DFT results

At the HSE06@PBE level, ordered In0.25Ga0.375Al0.375N in #6 shows a theoretical minimum direct band gap of 2.225 eV. At the HSE06@PBE level, Na2HCl in #166 (under biaxial strain of +3% in the (0001) plane, other dimensions fixed) shows a theoretical minimum direct band gap of 4.980 eV. At the GW (G0W0@PBE) level, B2NP in P3m1 (+1% biaxial strain in the (11-20) plane) shows a theoretical minimum direct band gap of 1.727 eV. According to LDA, GeS2 in #122 has a theoretical minimum direct band gap of 2.407 eV. At the PBEsol level, RbLiSO in #156 shows a theoretical minimum direct band gap of 0.761 eV. At the GW (G0W0@PBE) level, rock-salt ZnO in Fm-3m shows a theoretical minimum direct band gap of 3.451 eV. Experiment gives ZnO (P63mc) a band gap of 3.37 eV (300 K). At the GW (G0W0@PBE) level, 4H-SiC (at p = 15 GPa) shows a theoretical minimum direct band gap of 4.333 eV. Experimentally, SiC (3C, F-43m) at ambient pressure has a smallest direct gap of 6.0 eV (298 K). At the GFN1-xTB (tight binding) level, ordered W0.75Mo0.25S0.5Se1.5 in #6 ([010] axis strained uniaxially by +3%) shows a theoretical minimum direct band gap of 1.470 eV.